Formula; Method; Remark; Result
P63/mmc V2AlC(0001) on Pm-3m LaZn(110); r2SCAN+rVV10; -; "work of separation 3.13 J/m²; shortest distance across 2.54 Å; contact potential 1.64 eV"
Fm-3m TiN(100) on Cmce Ba5Sb4(100); r2SCAN+rVV10; this method failed a lab check: work of separation; work of separation 0.755 J/m²
hafnium tritelluride (001) deposited on barium orthostannate (001); r2SCAN+rVV10; -; "shortest distance across 3.65 Å; interface dipole 1.01 eV"
a-Ta0.7Sc0.3O1.6N0.4 gate dielectric on 4H-SiC; dielectric-dependent PBE0; a learned potential made the glass; computed insulator gap 4.54 eV